Compound; Case; Method; Remark; Equilibrium trap charge state with E_F at E_v of Si [e]; Stable charge state at the Si CBM [e]
Si vacancy near the interface of SiO2 on Si(001) under 1.5% biaxial compression; Si side of interface 1, 2.1 Å in, site bound to 4 Si; HISS; "one site in one model; shallow levels aren't counted"; 1; -1
regular Si-Si bond with added F near the interface of Si4O5N2 on Si(001); Si side of interface 1, d = 1.0 Å; hybrid DFT (HSE06); "one site in one model; shallow levels aren't counted; the defect moves or rebonds away from this site"; 1; -1
an N dangling bond (backed by two Si) near the interface of Si3N4 on Si(001); 0.1 Å into the Si from interface 2; hybrid DFT (HSE06); "one site in one model; shallow levels aren't counted"; 0.00; -1
near-interface Si dangling bond with three Si back-bonds at HfSiO4/Si(001); at a depth of 0.7 Å in Si, measured from interface 1 between its upper (001) face and HfSiO4; HISS; "one site in one model; shallow levels aren't counted"; 1; -1